First-principles data

HSE predicts that the (Ta_Zr–Ga_Zr) defect complex in monoclinic zirconium dioxide (energetically preferred configuration in each charge state) (remark: the supercell may bias an open shell's anisotropy; not checked against measurements) has a min eig(Pij), elastic dipole tensor, q = -1, EF − E_VBM = 0 (positive for expansion) of -17.0 eV, an elastic dipole tensor, middle principal component, q = -1, EF at VBM, positive if the defect expands the lattice of -4.5 eV and a largest eigenvalue of the defect force-dipole tensor at charge -1, with the Fermi level at the valence band edge (positive when the defect expands the lattice) of -1.6 eV.
DD-r2SCAN predicts that the (H_i–Ag_Zn) defect complex in B4 zinc oxide (energetically preferred configuration in each charge state) (remark: not checked against measurements) has a lowest principal elastic dipole moment at charge 0 (positive sign: defect expands the lattice) of 12.0 eV, an intermediate principal elastic dipole component, charge 0 (sign convention: positive = expansive) of 12.1 eV and a highest principal component of the elastic dipole tensor, P_max (charge state 0, positive for expansion of the host) of 12.5 eV.
r²SCAN gives the (Hf_Si–Hf_Si) defect complex in beta-silicon nitride (energetically preferred configuration in each charge state) (remark: not checked against measurements) a lowest principal elastic dipole moment at charge 0 (positive sign: defect expands the lattice) of 27.5 eV, an intermediate principal elastic dipole component, charge 0 (sign convention: positive = expansive) of 35.9 eV and a highest principal component of the elastic dipole tensor, P_max (charge state 0, positive for expansion of the host) of 49.7 eV.
DD-r2SCAN gives the (Cu_i–Lu_Hf) defect complex in monoclinic hafnia (space group P21/c) (energetically preferred configuration in each charge state) (remark: not checked against measurements) a lowest principal elastic dipole moment at charge 0 (positive sign: defect expands the lattice) of 10.4 eV, an intermediate principal elastic dipole component, charge 0 (sign convention: positive = expansive) of 15.0 eV and a highest principal component of the elastic dipole tensor, P_max (charge state 0, positive for expansion of the host) of 18.5 eV.
r²SCAN predicts that the (V_O–In_Ga) defect complex in β-gallium(III) oxide (energetically preferred configuration in each charge state) (remark: the pair may not be bound; not checked against measurements) has a min eig(Pij), elastic dipole tensor, q = +2, EF − E_VBM = 0 (positive for expansion) of 8.6 eV, an elastic dipole tensor, middle principal component, q = +2, EF at VBM, positive if the defect expands the lattice of 16.3 eV and a largest eigenvalue of the defect force-dipole tensor at charge +2, with the Fermi level at the valence band edge (positive when the defect expands the lattice) of 17.6 eV.
DD-r2SCAN gives a vacancy of Be next to a vacancy of Be in wurtzite BeO (space group P63mc) (in its lowest form at each charge) (remark: not checked against measurements) a min eig(Pij), elastic dipole tensor, q = -2, EF − E_VBM = 0 (positive for expansion) of 4.7 eV, an elastic dipole tensor, middle principal component, q = -2, EF at VBM, positive if the defect expands the lattice of 12.6 eV and a largest eigenvalue of the defect force-dipole tensor at charge -2, with the Fermi level at the valence band edge (positive when the defect expands the lattice) of 14.2 eV.
GGA-PBEsol predicts that S_i in zinc-blende gallium arsenide (lowest-energy structure on the migration pathway) (remark: the same calculation in r2SCAN missed its lab check) has a lowest principal elastic dipole moment at charge 0 (positive sign: defect expands the lattice) of 4.0 eV, an intermediate principal elastic dipole component, charge 0 (sign convention: positive = expansive) of 5.8 eV and a highest principal component of the elastic dipole tensor, P_max (charge state 0, positive for expansion of the host) of 18.6 eV.
DD-r2SCAN gives Cd on Ga's site next to Ge on Ga's site in wurtzite GaN (space group P63mc) (in its lowest form at each charge) (remark: not checked against measurements) a min eig(Pij), elastic dipole tensor, q = +1, EF − E_VBM = 0 (positive for expansion) of 7.5 eV, an elastic dipole tensor, middle principal component, q = +1, EF at VBM, positive if the defect expands the lattice of 9.4 eV and a largest eigenvalue of the defect force-dipole tensor at charge +1, with the Fermi level at the valence band edge (positive when the defect expands the lattice) of 13.2 eV.
r²SCAN predicts that a substitutional vanadium impurity at the Al site in cubic aluminum arsenide (energetically preferred configuration in each charge state) (remark: not checked against measurements) has a min eig(Pij), elastic dipole tensor, q = -1, EF − E_VBM = 0 (positive for expansion) of 1.2 eV, an elastic dipole tensor, middle principal component, q = -1, EF at VBM, positive if the defect expands the lattice of 1.2 eV and a largest eigenvalue of the defect force-dipole tensor at charge -1, with the Fermi level at the valence band edge (positive when the defect expands the lattice) of 4.5 eV.
DD-r2SCAN predicts that Pt on In's site in zinc-blende InP (space group F-43m) (in its lowest form at each charge) (remark: the spin is unsure) has a min eig(Pij), elastic dipole tensor, q = -1, EF − E_VBM = 0 (positive for expansion) of -8.6 eV, an elastic dipole tensor, middle principal component, q = -1, EF at VBM, positive if the defect expands the lattice of -8.1 eV and a largest eigenvalue of the defect force-dipole tensor at charge -1, with the Fermi level at the valence band edge (positive when the defect expands the lattice) of -2.0 eV.
DD-r2SCAN gives V_Sb in gallium antimonide-I (energetically preferred configuration in each charge state) (remark: not checked against measurements) a min eig(Pij), elastic dipole tensor, q = +1, EF − E_VBM = 0 (positive for expansion) of -11.2 eV, an elastic dipole tensor, middle principal component, q = +1, EF at VBM, positive if the defect expands the lattice of -0.8 eV and a largest eigenvalue of the defect force-dipole tensor at charge +1, with the Fermi level at the valence band edge (positive when the defect expands the lattice) of 0.4 eV.
HSE gives Sc_Sn in rutile tin dioxide (energetically preferred configuration in each charge state) (remark: not checked against measurements) a min eig(Pij), elastic dipole tensor, q = -1, EF − E_VBM = 0 (positive for expansion) of 1.2 eV, an elastic dipole tensor, middle principal component, q = -1, EF at VBM, positive if the defect expands the lattice of 2.9 eV and a largest eigenvalue of the defect force-dipole tensor at charge -1, with the Fermi level at the valence band edge (positive when the defect expands the lattice) of 5.2 eV.